DFT results

At the DFT (PBEsol) level, Ag2 Co1 Cu1 (P4mm) shows a DOS within ~0.2 eV of E$_{F}$ of 0.852 states/eV per atom, an average electron speed at the Fermi level of 2.936 10⁵ m/s, a spin polarization near E$_{F}$ of -70.88 % and a maximum local spin moment of 1.727 Bohr magnetons.

According to DFT (PBE), Mn1 Pd2 Zn1(1 1 0) surface (Pmmm) (4.5 Å film) has a DOS within ~0.2 eV of E$_{F}$ of 0.427 states/eV per atom, a spin polarization near E$_{F}$ of -15.70 % and a maximum local spin moment of 3.935 Bohr magnetons.

According to DFT (PBEsol), As2 Ga2 Hf1 Ti1(1 0 0) surface (C2) (6.7 Å film) has a DOS within ~0.2 eV of E$_{F}$ of 0.683 states/eV per atom.

At the DFT (PBE) level, Hf1 O1 Si1 (P4/nmm) (remark: doubtful) shows a DOS within ~0.2 eV of E$_{F}$ of 0.137 states/eV per atom.

At the DFT-LDA level, rock salt InAs(0 0 1) surface (8.6 Å film) shows a DOS within ~0.2 eV of E$_{F}$ of 0.640 states/eV per atom.

At the DFT (PBEsol) level, the (11-20) surface of TiHfCN (R3m) (4.7 Å film) shows a DOS within ~0.2 eV of E$_{F}$ of 0.339 states/eV per atom.

At the DFT-LDA level, Ge1 Mo1 Si3 W1(0 1 0) surface (Amm2) (6.9 Å film) shows a DOS within ~0.2 eV of E$_{F}$ of 0.656 states/eV per atom.

At the DFT (PBE) level, C1 Hf5 N4(0 0 1) surface (I4/m) (6.8 Å film) shows a DOS within ~0.2 eV of E$_{F}$ of 0.295 states/eV per atom.